CuAsO₂ [C2, no. 5]
functional: MACE-MPA-0 (machine-learned potential)
bulk modulus K: 59 GPa

MgHf₅Ni₆ [Immm, no. 71]
functional: MACE-MPA-0 (machine-learned potential)
bulk modulus K: 119 GPa